Within RPBE on rescaled r2SCAN geometries, the bound vacancy–bromine pair in cubic W (Im-3m) (remark: not checked against measurements; the small cell strains the interstitial, raising its energy) is found to have a log10 of the vacancies per host atom needed to trap half of the Br (100 °C) of -129.2, a log10 of the vacancies per host atom needed to trap half of the Br (400 °C) of -71.9 and a log10 of the vacancies per host atom needed to trap half of the Br (800 °C) of -45.3.

Within r2SCAN+rVV10 on rescaled r2SCAN geometries, the V_Al–Br complex in cubic NiAl (Pm-3m) (remark: not checked against measurements; the small cell strains the interstitial, raising its energy; the lone vacancy reconstructs, with one Ni atom moved from its own site to a site of Al) is found to have a log10 of the vacancies per host atom needed to trap half of the Br (100 °C) of -76.1, a log10 of the vacancies per host atom needed to trap half of the Br (400 °C) of -41.9 and a log10 of the vacancies per host atom needed to trap half of the Br (800 °C) of -26.1.